TaIr (Pmma), Cd substituting for Ir (site 2 of 2), 1 in 12 / r2SCAN / lattice parameter a: 13.82 Å / cell length b: 2.863 Å / lattice constant c: 4.860 Å / mean dopant-site bond length (CN = 12): 2.856 Å / per-atom volume change ΔV/V0: 1.025 %
Co4AgAl5 (P4/mmm, #123) / PBEsol (remark: without LO-TO splitting) / ω_max(Γ): 408 cm⁻¹
InGa6As4Sb3 (P1, #1) / r2SCAN / computed HOMO-LUMO energy gap ΔEHL: 0.060 eV
InAlTe3 (P21/c), (010) surface, 12.2 Å film / HSE06 / computed bandgap: 1.59 eV
TaWMo3S10 (Cm, #8) / rVV10 / ΔHf: -0.99 eV atom⁻¹
Zr3CoPtNiAl3 (P3, #143), neutral Co_i, 27-atom cell, from the pure elements / optB88-vdW (remark: doubtful: it includes the strain energy of another functional's geometry) / formation energy: 2.27 eV
La3ScZn4 (P4/mmm, #123), neutral Zn_La (12-fold site), 32-atom cell / OFR2 / DOS within ~0.4 eV of EF: 0.935 states/eV per atom
CaLa3Se4 (Cmmm, #65), neutral Vac_Se (next to 1 Ca and 5 La), 32-atom cell, from the pure elements / r2SCAN / formation energy: 4.99 eV
WSi4C5 (R3m, #160), Ga_Si (site 4 of 4), 1 in 16 / r2SCAN (remark: doubtful: the cells may differ in a second way, such as a distortion that only some of them made, so their differences needn't come from the stated change) / DOS within ~0.4 eV of EF: 0.193 states/eV per atom
ZrPt6Ag (P4/mmm, #123), neutral Vac_Pt (next to 2 Ag, 8 Pt and 2 Zr), 32-atom cell / BEEF-vdW / DOS within ~0.4 eV of EF: 0.799 states/eV per atom
Au4Ag3Bi (Pmma, #51) / r2SCAN (remark: doubtful) / DOS within ~0.4 eV of EF: 0.263 states/eV per atom
In3Ga2P2Sb3 (Cm, #8) / r2SCAN / lattice parameter a: 7.502 Å / cell length b: 4.331 Å / lattice constant c: 17.98 Å
Ca5GaGe2 (I4/mcm, #140) / PBEsol+D3(BJ) / DOS within ~0.4 eV of EF: 0.643 states/eV per atom
TiW2NbSe8 (P-6m2, #187), neutral Vac_W, 36-atom cell / r2SCAN+rVV10 / DOS within ~0.4 eV of EF: 0.518 states/eV per atom
Ti4AlSnC2 (P-6m2), (11-20) surface, 6.2 Å film / HSE12s / work function Φ: 3.53 eV
Cs2MoOCl5 (I4mm) / HSE06 / lattice parameter a: 7.396 Å / lattice constant c: 10.46 Å / crystal density: 3.220 g/cm3 / mean nearest-neighbour distance: 2.541 Å / minimum interatomic distance: 1.662 Å
Cs4Cu2SbBi (Amm2), Hg substituting for Cu, 1 in 8 / r2SCAN / lattice parameter a: 7.045 Å / cell length b: 11.87 Å / lattice constant c: 8.062 Å / mean dopant-site bond length (CN = 2): 2.816 Å / per-atom volume change ΔV/V0: 1.291 %
CaLa2ZrO6 (R-3), (11-20) surface, 6.0 Å film / PBEsol (remark: doubtful: this method may have relaxed the cell to another structure than the given one) / surface formation energy: 0.89 J m-2
HfTiInN (P-3m1, #164) / HSE06 / DOS within ~0.4 eV of EF: 0.323 states/eV per atom
ZrW2MoS8 (Cm, #8), neutral Vac_S (site 4 of 4), 24-atom cell, from the pure elements / r2SCAN+SOC (remark: doubtful: it includes the strain energy of another functional's geometry) / formation energy: 2.15 eV
RbNiC2N2Br (I4/mmm, #139) / r2SCAN / lattice parameter a: 7.068 Å / lattice constant c: 11.51 Å
Cu2Sb2SeSTe2 (P2/m) / MACE-MPA-0+D3(BJ) (machine-learned potential) / volume per atom: 24.3 Å³ per atom
ScPd (Cmcm, #63) / PBEsol / ΔHf: -0.86 eV atom⁻¹ [expt.: ScPd (phase not stated): formation enthalpy = -179 kJ/mol (298 K, high temperature calorimetry)]
Fe3Pd4Ni (C2/m, #12), Co_Fe (next to 4 Fe and 8 Pd), 1 in 12 / HSE06 (remark: doubtful: the cell isn't fully relaxed) / DOS within ~0.4 eV of EF: 0.271 states/eV per atom / spin polarization near the Fermi level: -32.60 % / total spin moment ms of the cell: 48.58 μ_B / largest on-site spin moment: 3.638 μ_B